Crystal  Space group  Theory  Stiffness matrix element C33 [GPa]  Stiffness matrix element C44 [GPa]  Poisson's ratio νH in the Hill approximation  Longitudinal wave speed cL in a polycrystal [km s⁻¹]  Transverse wave speed cT in a polycrystalline solid [km s⁻¹]  θD from elastic constants [K]
Y3PdIn5  P-62m  r2SCAN meta-GGA  124.1  62.56  0.239  4.399  2.575  294.6
ZrFeSi  P4/nmm  HSE06 hybrid DFT  243.7  73.65  0.231  6.655  3.934  523.7